With the Boltzmann equation for a metal (on r2SCAN's electron-phonon coupling, with PBEsol's spin-orbit correction), we obtain for orthorhombic intermetallic Th$_2$Cu$_5$Al$_5$ (space group Pmmm) a r2SCAN electron mean free path at room temperature, including any spin-orbit correction of 10.8 nm, a resistivity due to electron-phonon scattering at room temperature of 22.27 μΩ·cm, a r2SCAN resistivity of a square wire of width 8 nm at room temperature, including any spin-orbit correction of 42.7 μΩ·cm, a Drude relaxation time at room temperature (r2SCAN, with any spin-orbit correction) of 16.8 fs, a resistivity anisotropy ρ$_{max}$/ρ$_{min}$ (r2SCAN, with any spin-orbit correction) of 1.17 and a ρ$_{ph}$(300 K) along the best-conducting direction (r2SCAN, SOC-corrected where applicable) of 21.17 μΩ·cm.
With DFT-r2SCAN, we obtain for MgZnS2 (space group Pmn21) a mass density of 3.03 g/cm³, an E$_{hull}$ (compound itself excluded from the hull) of 27 meV atom⁻¹ and a cohesive energy of 3.58 eV per atom.
Calculations on chalcopyrite zinc germanium phosphide (carriers: holes) with a thermal average over PBEsol's bands (fitted to HSE06's, with spin-orbit coupling) yield a m*$_h$,cond (HSE06 bands) of 0.449 m₀.
Calculations on hexagonal strontium gallium germanide SrGaGe(0001) surface (space group P6$_3$/mmc) with DFT-r2SCAN yield a specific surface energy of 0.86 J m⁻².
With DFT-r2SCAN, we obtain for orthorhombic barium strontium lead oxide BaSrPb$_2$O$_6$(010) surface (space group Pmc2$_1$) a specific surface energy of 0.94 J m⁻².
Calculations on orthorhombic titanium lead silicide Ti$_2$PbSi$_3$ (space group Pmmn) with DFT-r2SCAN yield a rigidity modulus of 54 GPa and a tensile modulus of 137 GPa.
Calculations on cubic Rb$_2$GeTeO$_6$ (space group Fm$\bar{3}$m) with DFT-r2SCAN yield a mass density of 6.38 g/cm³, an E$_{hull}$ (compound itself excluded from the hull) of 299 meV atom⁻¹, a cohesive energy of 3.79 eV per atom and an electronic DOS g(E$_F$) of 0.19 per eV per atom.
Calculations on CuMgInTe3 (space group Cm) with r2SCAN+rVV10 yield a volume of 31.0 Å3/atom.
Calculations on double perovskite strontium copper tellurate with r2SCAN+U+rVV10 yield a formation energy per atom of -2.14 eV per atom.
With DFT-PBEsol, we obtain for tetragonal intermetallic InGaBi$_2$(001) surface (space group I$\bar{4}$2d) a specific surface energy of 0.44 J m⁻².
Calculations on CdAlBiTe (space group R3m) (temperature: 300, mass of: Al, mass: 115.0) with Boltzmann equation in r2SCAN, with Al's mass set to 115 yield a Tr(κ$_{ph}$)/3 at room temperature from the phonon Boltzmann equation at the r2SCAN level, with one atomic species assigned a different mass of 6.50 W/m·K, a lattice thermal conductivity along the most conductive direction at room temperature (BTE, r2SCAN, atomic mass of one element changed) of 6.77 W/m·K, a κ$_{lat}$ along the lowest-conductivity axis (T = 300 K, BTE, r²SCAN, mass of one atomic species changed) of 5.96 W/m·K, a ratio of maximum to minimum directional lattice thermal conductivity at room temperature from the Boltzmann transport equation with r2SCAN and an altered atomic mass for one element of 1.14, a κ$_{lat}$ (avg., isotopically pure, 300 K, r2SCAN-BTE, mass of one element modified) of 6.56 W/m·K and a mean fractional linewidth ⟨Γ/ω⟩ at room temperature from the phonon BTE (r2SCAN, one element assigned a different mass) of 1.30 %.
With a model fitted to full electron-phonon transport (PBEsol, on bands fitted to HSE06's, with spin-orbit coupling), we obtain for tetragonal Bi$_2$OSe$_2$ (space group P4/nmm) a peak directionally averaged thermoelectric power factor for electrons, predicted by a model fit to full matrix elements of 31 μW/(cm K²).
With DFT-r2SCAN, we obtain for ScAg2Al (space group Fm-3m) a calculated band gap E$_g$ of 0.00 eV.
With DFT-r2SCAN, we obtain for tetragonal CuAlGeTe$_4$ (space group I$\bar{4}$) a rigidity modulus of 23 GPa and a tensile modulus of 56 GPa.
With DFT-PBEsol, we obtain for CsCl-type RhBe(100) surface a specific surface energy of 2.65 J m⁻².
Calculations on monoclinic IrAs$_3$O$_9$ (space group C2/c) with DFT-r2SCAN yield a mass density of 5.17 g/cm³, an E$_{hull}$ (compound itself excluded from the hull) of 109 meV atom⁻¹ and a cohesive energy of 4.22 eV per atom.